DFT results

Formula  Symmetry  Theory  Shear modulus G [GPa]  Young modulus [GPa]
Mn4FeAl5  P4/m, tetragonal  r2SCAN  79  189